Calculated properties

Formula & Space group & Case & Theory & Remark & Result \\
\hline
Pd$_4$CoNi$_3$Ge$_4$ (palladium cobalt nickel germanide) & #121 & - & r2SCAN & - & near-Fermi-level density of states (DOS, window half-width ≈ 0.4 eV) 0.272 states/eV per atom; mixing enthalpy with respect to P4/nmm PdNiGe and P4/nmm PdCoGe -12.18 meV/atom \\
BaRuP & P4/nmm & (100) surface, 8.1 Å film & HSEsol+SOC & - & near-Fermi-level density of states (DOS, window half-width ≈ 0.2 eV) 0.529 states/eV per atom \\
CsGaCl$_3$ (cesium gallium chloride) & #2 & (010) slab, film thickness 6.6 Å & HISS+SOC & - & electron affinity χ 1.28 eV \\
CaInCl$_3$ (calcium indium chloride) & #63 & Pb dopant on an In site ($\mathrm{Pb_{In}}$), substituted fraction x = 1/6 & r²SCAN+rVV10 & - & computed largest E$_g$ near the Fermi energy 1.960 eV; computed occupied-unoccupied gap 0.938 eV \\
W4STe7 & P3m1 & neutral Te vacancy (site 3 of 7), 36-atom cell & rVV10 & - & net μ$_{spin}$ per cell 0.070 Bohr magnetons; largest local magnetic moment (spin contribution) 0.016 Bohr magnetons \\
intermetallic NbPd$_{14}$Ag & #123 & - & r2SCAN & - & lattice parameter along the a axis 5.594 Å; unit-cell edge length c 7.748 Å \\
intermetallic Mg$_3$Y$_2$Cu & #166 & neutral Y vacancy ($\mathrm{V_{Y}}$), supercell size: 24 atoms & HSE06 & - & near-Fermi-level density of states (DOS, window half-width ≈ 0.4 eV) 0.682 states/eV per atom \\
intermetallic Nb$_4$CoRh$_3$ & #42 & - & HSE06 & doubtful: it includes the strain energy of another functional's geometry & mixing enthalpy with respect to Pmma NbRh and Pmma NbCo 23.51 meV/atom \\
Pb$_4$Sn$_3$S$_7$ (lead tin sulfide) & #44 & neutral antisite S on the Pb sublattice ($\mathrm{S_{Pb}}$) (site 3 of 4), 28-atom host supercell, chemical potentials taken from the elemental phases & PBEsol & - & defect formation enthalpy ΔH$_f$ 2.60 eV \\
intermetallic LaCu$_2$GaSn & #129 & neutral antisite Cu on the La sublattice ($\mathrm{Cu_{La}}$), supercell size: 30 atoms & r2SCAN & - & near-Fermi-level density of states (DOS, window half-width ≈ 0.4 eV) 0.418 states/eV per atom \\
intermetallic Ti$_8$Ta$_4$Co$_3$Ni & #139 & - & PBEsol & - & V/N 14.8 A^3/atom \\
211 MAX phase Nb2AlC & - & Bi substituting for Al, 1 in 8 & r²SCAN+D3(BJ)-ATM & - & near-Fermi-level density of states (DOS, window half-width ≈ 0.4 eV) 0.379 states/eV per atom \\
intermetallic Y$_3$Pt$_2$Ni & #11 & Sr dopant on an Y site ($\mathrm{Sr_{Y}}$) (next to 1 Ni and 6 Pt), substituted fraction x = 1/12 & PBEsol & - & substitutional energy 1.31 eV \\
zinc-blende GaP & F-43m & Ru substituting for Ga, 1 in 27 & HSE06+SOC & doubtful & net μ$_{spin}$ per cell 0.970 Bohr magnetons \\
intermetallic PdCoNiSn$_4$ & #1 & - & N12 & - & near-Fermi-level density of states (DOS, window half-width ≈ 0.4 eV) 0.536 states/eV per atom \\
(100)-oriented intermetallic MgIrZn$_2$ surface & #119 & film thickness 3.8 Å & PBEsol & doubtful & near-Fermi-level density of states (DOS, window half-width ≈ 0.2 eV) 0.448 states/eV per atom \\
(110)-oriented intermetallic ZrTa$_3$Ga$_2$ surface & #42 & film thickness 4.5 Å & HISS & - & work function 4.01 eV \\
CePdCd & P-62m & - & PBEsol & - & magnetization M 0.19 μ_B/atom \\
V2GaC & P63/mmc & (10-10) surface, 5.0 Å film & r2SCAN & - & average nearest-neighbour interatomic distance 2.153 Å; geometric slab thickness excluding atomic radii 6.222 Å; shortest interatomic distance 1.985 Å \\
MgAlNO & #29 & Cu dopant on a Mg site ($\mathrm{Cu_{Mg}}$), substituted fraction x = 1/8 & v2-sregTM & doubtful & computed largest E$_g$ near the Fermi energy 2.356 eV \\
Ti2Pt3Zn2 & R-3m & (0001) surface, 6.6 Å film & r2SCAN & - & work function 4.51 eV \\
Ca$_3$TaN$_3$ (calcium tantalum nitride) & #63 & neutral Ar interstitial ($\mathrm{Ar_{i}}$), 28-atom host supercell, chemical potentials taken from the elemental phases & HSE06 & doubtful: it includes the strain energy of another functional's geometry & defect formation enthalpy ΔH$_f$ 4.85 eV \\
MgW2O6 & Pmn21 & Ca substituting for Mg, 1 in 4 & WC & - & near-Fermi-level density of states (DOS, window half-width ≈ 0.4 eV) 0.282 states/eV per atom \\
MnPtSe$_4$ (manganese platinum selenide) & #12 & - & r2SCAN & not the ground state; doubtful: the moment doesn't fit the electron count, so bands are partly filled on this k-mesh & computed occupied-unoccupied gap 0.000 eV \\
AuBi$_2$Te (gold bismuth telluride) & #166 & - & r2SCAN & - & near-Fermi-level density of states (DOS, window half-width ≈ 0.4 eV) 0.570 states/eV per atom \\
Na$_2$MnSnBr$_6$ (sodium manganese tin bromide) & #146 & neutral antisite Br on the Sn sublattice ($\mathrm{Br_{Sn}}$), 40-atom host supercell, chemical potentials taken from the elemental phases & SevenNet-l3i5 (machine-learned potential) & - & defect formation enthalpy ΔH$_f$ 2.07 eV \\
GaAl$_4$PSb$_4$ & #44 & - & PET-MAD-S 1.6 (machine-learned potential) & - & modulus of rigidity (Hill average) 30.61 GPa; aggregate Young's modulus Y (VRH) 77.19 GPa; Poisson's ratio ν$_H$ in the Hill approximation 0.261; empirically predicted hardness H$_V$ 4.623 GPa; v$_L$ (polycrystal) 4.739 km s⁻¹; polycrystalline transverse sound velocity 2.696 km s⁻¹ \\
Ti4Cr2C3N3 & P3m1 & - & PBEsol+DMFT & - & highest long-lived on-site d-electron moment in the paramagnetic (PM) phase 2.427 Bohr magnetons; maximum short-time (τ = 0) d-shell moment 2.784 Bohr magnetons \\
double perovskite Ca$_2$NiWO$_6$ & - & N dopant on an O site ($\mathrm{N_{O}}$) (site 3 of 3), substituted fraction x = 1/24 & HSE06 & - & computed largest E$_g$ near the Fermi energy 1.414 eV; computed occupied-unoccupied gap 1.414 eV; net μ$_{spin}$ per cell 7 Bohr magnetons; largest local magnetic moment (spin contribution) 1.748 Bohr magnetons \\
intermetallic Pt$_{12}$GaSn$_3$ & #123 & neutral Sn vacancy ($\mathrm{V_{Sn}}$) (site 2 of 2), supercell size: 32 atoms & PBEsol & - & near-Fermi-level density of states (DOS, window half-width ≈ 0.4 eV) 0.555 states/eV per atom \\
Ta$_3$Se$_{12}$I & #128 & - & PBEsol & - & elastic constant C$_{44}$ 0.95 GPa; Poisson's ratio ν$_H$ in the Hill approximation 0.343 \\
intermetallic V$_2$MoMn & #51 & - & PBEsol & - & formation enthalpy -0.18 eV/atom \\